DFT results

r2SCAN+SOC gives rhombohedral CuPt3CaSr in R3m a DOS within ~0.4 eV of E_F of 0.465 states/eV per atom.

TM predicts that TiFe3CoAu in R3m (remark: doubtful) has a DOS within ~0.4 eV of E_F of 0.851 states/eV per atom, a spin polarisation of the electronic states near the Fermi level of -42.27 % and a maximum site-projected spin moment of 2.315 μ_B.

SG4 gives monoclinic AlSc in P2_1/m a DOS within ~0.4 eV of E_F of 0.971 states/eV per atom.

r2SCAN meta-GGA gives monoclinic AgPd2Pt2 in C2/m a DOS within ~0.4 eV of E_F of 1.339 states/eV per atom and a highest phonon frequency at q = 0 for the cell used in the calculation of 208.9 cm⁻¹.

DFT (PBEsol) predicts that fluorite-type copper dialuminide has a DOS within ~0.4 eV of E_F of 0.291 states/eV per atom and a highest phonon frequency at q = 0 for the cell used in the calculation of 327.0 cm⁻¹.

r2SCAN meta-GGA predicts that CuAgAl10 in C2/m has a DOS within ~0.4 eV of E_F of 0.364 states/eV per atom, a highest phonon frequency at q = 0 for the cell used in the calculation of 339.1 cm⁻¹ and a formation energy referenced to the P-3m1 phases of AgAl5 and CuAl5 of 7.533 meV per atom.

r2SCAN meta-GGA predicts that orthorhombic SnCdCu2Se2Te2 in Fmm2 has a DOS within ~0.4 eV of E_F of 0.114 states/eV per atom.

r2SCAN meta-GGA gives tetragonal InNi2IrC in P4/mmm a DOS within ~0.4 eV of E_F of 0.480 states/eV per atom and a highest phonon frequency at q = 0 for the cell used in the calculation of 839.4 cm⁻¹.

DFT (PBEsol) gives monoclinic Al6Pt5Ru in C2/m (remark: doubtful: it relaxed to a cell whose proportions differ from the given one's by over 8%) a DOS within ~0.4 eV of E_F of 0.347 states/eV per atom, a Hill shear modulus of 57.83 GPa, an E_VRH of 157.8 GPa, a highest phonon frequency at q = 0 for the cell used in the calculation of 368.9 cm⁻¹, a formation energy referenced to the Pm-3m phases of RuAl and PtAl of -42.93 meV per atom and a Hill-averaged Poisson ratio of 0.364.

SOGGA11 predicts that monoclinic Pd3Mg2As in C2/m has a DOS within ~0.4 eV of E_F of 0.385 states/eV per atom.

r2SCAN meta-GGA gives trigonal TaWC2 in P-3m1 (with the lattice vectors of TiTaC2) a DOS within ~0.4 eV of E_F of 0.387 states/eV per atom.

DFT (PBEsol) predicts that monoclinic ScZr3Y4P4 in C2/m has a DOS within ~0.4 eV of E_F of 0.875 states/eV per atom, a Hill shear modulus of 62.58 GPa, an E_VRH of 156.3 GPa, a highest phonon frequency at q = 0 for the cell used in the calculation of 295.8 cm⁻¹, a formation energy referenced to the I4/mmm phases of YScP and YZrP of 6.873 meV per atom and a Hill-averaged Poisson ratio of 0.249.

DFT-LDA predicts that trigonal MoTa3Hf2C6 in P-3m1 has a DOS within ~0.4 eV of E_F of 0.337 states/eV per atom.

r2SCAN+rVV10 predicts that Z phase (CrTaN) (remark: doubtful) has a DOS within ~0.4 eV of E_F of 0.306 states/eV per atom.

HISS gives monoclinic SnAg2Y2 in P2/m a DOS within ~0.4 eV of E_F of 0.521 states/eV per atom.

GAM predicts that V5Pt in P-1 has a DOS within ~0.4 eV of E_F of 0.929 states/eV per atom.